potarite (PdHg) (space group P4/mmm, No. 123), (100) facet | PBE | vacuum work function 4.26 eV
Si(001) surface with 3 added Ge (configuration 611358) | Our DFT code (PBEsol) | energy change from the start 0.09 eV
SnSe (dopant: Na, doping density: 10^18.92/cm³, growth: 340 °C at anion share 1) | VASP (PBEsol with hybrid band edges) (remark: in holes, at the solubility limit) | log10 doping limit (cm⁻³) 19.58
CHBr2(CN) | Our DFT code (PBE-D3) | lattice energy (U) 64.8 kJ mol⁻¹ | volume per mole of formula units 74.5 cm³/mol
HgCd<sub>2</sub>F<sub>6</sub> (space group Immm, No. 71) | r2SCAN+rVV10 | separation ΔE between the top valence band and the next lower band at the hole band edge 0.18 eV | closest approach in energy of the next band to the lowest conduction band in the vicinity of the CBM 4.13 eV | minimum splitting between the top two valence bands near the VBM 0.07 eV | splitting between the spin-up and spin-down conduction band minima 0.00 eV | splitting between the spin-up and spin-down valence band maxima 0.00 eV
ZnAl<sub>2</sub>O<sub>4</sub> spinel, Si dopant on an Al site | a hydrogen-like model (on r2SCAN's band mass) (remark: a hydrogen-like estimate) | E<sub>C</sub> − E<sub>D</sub> of the dopant 0.07 eV | deepest defect energy level (above the VBM or below the CBM, whichever is closer) 0.07 eV
Cu<sub>2</sub>MgS<sub>2</sub> (space group P4<sub>1</sub>2<sub>1</sub>2, No. 92) | r2SCAN | magnetic moment 0.00 Bohr magnetons per atom
Li2(OH)I (space group Pnma) | r2SCAN | magnetic moment 0.00 Bohr magnetons per atom